Si₄Ge₂CSn (space group No. 6) was studied in GGA-PBEsol, where its density of states within about 0.4 eV of the Fermi energy equals 0.155 states/eV per atom. A (111) slab of L12 MnPt₃ (4.5 Å thin film) was studied in GGA-PBEsol, where its vacuum work function equals 5.31 eV. A freestanding sheet of HfSnSe₄ (space group No. 12) (1-layer slab) was studied in PBE+D3(BJ), where its cleavage energy Ecl equals 0.37 J m⁻². A sulfur atom occupying an arsenic lattice site (S_As) (site 2 of 5) in In₅GaPAs₅ (space group No. 156) (substitution level 1/15) was studied in GGA-PBEsol, where its a-axis lattice constant equals 4.246 Å, its c lattice constant equals 20.68 Å, its mean dopant-site bond length (CN = 4) equals 2.630 Å and its volume change per atom equals 0.282 %. Within r²SCAN, a phosphorus atom occupying a silicon lattice site (P_Si) (site 2 of 2) in Ge₃Si (space group No. 156) (x_P = 12.5%) is found to have an a-axis lattice constant of 3.968 Å, a c lattice constant of 12.94 Å, a mean dopant-site bond length (CN = 4) of 2.427 Å and a volume change per atom of 0.233 %. In substituting for Ge (site 2 of 2) in Ge3SiO8 (space group C2) (1 in 6) was studied in GGA-PBE, where its calculated largest Eg near the Fermi energy equals 3.401 eV and its calculated energy of the lowest unoccupied state relative to the highest occupied state equals 0.000 eV. Within r²SCAN, the (110) surface of AuInSn2 (space group P4/mmm) (9.7 Å film) is found to have a vacuum work function of 4.23 eV. A neutral missing zirconium atom (v_Zr) (site 3 of 3) in Zr₃NbN₄ (space group No. 139) (32-atom simulation cell) was studied in GGA-PBE, where its density of states within about 0.4 eV of the Fermi energy equals 0.387 states/eV per atom.